First-principles data

Crystal & Space group & Case & Method & Remark & Result \\
\hline
Mg$_3$Zn$_4$S$_7$ (magnesium zinc sulfide) & Cm & $\mathrm{Va_{S}}$ (q = 0) center (site 7 of 7), supercell of 42 atoms & DFT-HSE06 & - & calculated width of the largest electronic gap close to E$_F$ 2.822 eV; calculated occupied-unoccupied gap 2.822 eV \\
C1 Mo6 N7 Nb2 & P3m1 & $\mathrm{Bi_{Mo}}$ center (site 2 of 6), 4.17% Bi-doped & DFT-HSE06 & doubtful: the cells may differ in a second way, such as a distortion that only some of them made, so their differences needn't come from the stated change & DOS near E$_F$ (about ±0.4 eV) 0.218 states/eV per atom \\
Hg5 Se1 Te4 & I$\bar{4}$ & $\mathrm{Ga_{Hg}}$ center (next to 4 Te), 1 in every 15 substituted & optB88-vdW & doubtful: it includes the strain energy of another functional's geometry & energy of substitution -0.3 eV \\
Br2 Fr5 I3 & C2/m & (110) surface, thickness t = 15.2 Å & DFT-r2SCAN & - & valence band maximum below the vacuum level 5.3 eV \\
K5AuP2 & R-3m & (11-20) surface, 13.9 Å film & vdW-DF2 & doubtful: it includes the strain energy of another functional's geometry & surface energy 0.5 J m⁻² \\
Ti$_5$TaC$_5$ (titanium tantalum carbide) & P$\bar{1}$ & $\mathrm{Ta_{i}}$ (q = 0) center, 33-atom cell, chemical potentials of the pure elements & DFT-HSE06 & doubtful: it includes the strain energy of another functional's geometry & ΔE$_f$ 5.1 eV \\
MgSn4Se5 & C2/m & - & DFT-HSE06 & - & mean Sn–neighbor distance (6 nearest neighbors) 3.013 angstrom \\
Br3 Cl1 Mg1 Rb2 & Immm & - & r2SCAN+D3(BJ) & doubtful & orientationally averaged effective hole mass (harmonic average) 2.036 mₑ \\